Calculated properties

formula, case, method, remark, result
4H-SiC, "(V_Si–C_Si) defect complex, 4H polytype, charge -2, spin 1, on the hexagonal site of Si and the quasi-cubic site of Si, about C1 symmetry, nucleus: C with 4 C at 1.57 to 1.69 Å, part of the defect, 1.57 Å from the atom with the most spin", HSE, -, isotropic ¹³C hyperfine coupling a -15.1 MHz; axial ¹³C hyperfine coupling b (A∥ = a + 2b) 0.42 MHz; net spin on the atom (in its Voronoi cell) -0.013 electrons; net s spin on the atom (in its PAW sphere) -0.005 electrons; net p spin on the atom (in its PAW sphere) -0.021 electrons
cubic diamond (C), "O_C, charge -1, spin 1/2, about Cs symmetry, nucleus: C with 4 C at 1.54 to 1.55 Å, 2.51 Å from the atom with the most spin, mean of 2 alike", r²SCAN on HSE06 geometries, in a test radical the isotropic part was over 25% off the all-electron value, isotropic ¹³C hyperfine coupling a 18.9 MHz; axial ¹³C hyperfine coupling b (A∥ = a + 2b) 1.53 MHz